DFT results

DFT-PBEsol gives Co₂FeMnSi₂ (space group P2₁/c, no. 14) (2/2 superlattice) a mean separation ⟨d⟩ between manganese and its 15 closest neighbors of 2.690 Å and a mean separation ⟨d⟩ between iron and its 15 closest neighbors of 2.679 Å.